Computed values

ZrSn2Se6 (C2/m, no. 12) | rVV10 | lowest q = 0 optical phonon frequency ν_opt (minus sign if imaginary): 20.24 cm^-1
AgGaC4P2N2 (Cmm2, no. 35) | r2SCAN | lowest q = 0 optical phonon frequency ν_opt (minus sign if imaginary): -28.83 cm^-1 | orientationally averaged electronic relative permittivity ε_r,∞: 2.697 | directionally averaged long-wavelength refractive index: 1.642
SrGa2S4 (I422, no. 97) | PET-MAD-S 1.6+D3(BJ) (machine-learned potential) | lowest q = 0 optical phonon frequency ν_opt (minus sign if imaginary): 67.40 cm^-1
BaTe (P6_3/mmc, no. 194), at 1.5 GPa | r2SCAN+D4 | lowest q = 0 optical phonon frequency ν_opt (minus sign if imaginary): 62.85 cm^-1 | orientationally averaged electronic relative permittivity ε_r,∞: 5.446 | directionally averaged long-wavelength refractive index: 2.334 | optical birefringence (extraordinary minus ordinary): 0.030; vs experimental value: BaTe (Fm-3m) at ambient pressure: refractive index 2.44 (at 589 nm); BaTe (rock-salt, Fm-3m) at ambient pressure: electronic permittivity 5.66
SrMoF6 (R-3) | r2SCAN (remark: doubtful: the run may have ended in a false, metastable or unconverged electronic or spin state) | lowest q = 0 optical phonon frequency ν_opt (minus sign if imaginary): -658.9 cm^-1
LiCuGa2Se4 (I-42m, no. 121), under uniaxial strain of -0.5% in the [100] direction | PET-OMAD-S (machine-learned potential) | lowest q = 0 optical phonon frequency ν_opt (minus sign if imaginary): 69.11 cm^-1
ZnCd3Zr4Bi4 (I4mm, no. 107) | r2SCAN | lowest q = 0 optical phonon frequency ν_opt (minus sign if imaginary): 55.75 cm^-1
CaAuZn2Si (I4mm, no. 107) | GAM | lowest q = 0 optical phonon frequency ν_opt (minus sign if imaginary): 82.30 cm^-1
Co2Si (P-62m), on the lattice of Pd2Si | PBEsol | lowest q = 0 optical phonon frequency ν_opt (minus sign if imaginary): -29.44 cm^-1
Fr2PdH6 (Fm-3m, no. 225), at 1 GPa | PBEsol | lowest q = 0 optical phonon frequency ν_opt (minus sign if imaginary): 48.44 cm^-1 | orientationally averaged electronic relative permittivity ε_r,∞: 3.157 | directionally averaged long-wavelength refractive index: 1.777 | optical birefringence (extraordinary minus ordinary): 0.000
Ga5P2As3 (Imm2, no. 44) | r2SCAN | lowest q = 0 optical phonon frequency ν_opt (minus sign if imaginary): 70.78 cm^-1 | mean phonon thermal conductivity κ_ph at a temperature of 300 K: 35.41 W/(m K) | orientation-averaged phonon thermal conductivity at 300 K for isotopically pure material: 36.19 W/(m K)
ZrTaSnSe6 (P3m1) | r2SCAN+rVV10 | lowest q = 0 optical phonon frequency ν_opt (minus sign if imaginary): 19.68 cm^-1